Computed values

scheelite calcium chromate by r2SCAN meta-GGA => net moment 0.00 μB per atom
Pt5SbP(102) (P4/mmm) by r2SCAN meta-GGA => work function 4.92 eV
LiYTe2 (I4_1/amd) by an optimally tuned hybrid (PBE-based) => tuned share of exact exchange at short range 36.1 %, spread of the Wannier function that it's tuned on 3.20 Å²
diamond C(111) (θ_F = ⅔ ML, θ_H = ⅓ ML) under an applied strain of −1% by DFT (PBEsol) => grafting energy 0.700 eV per site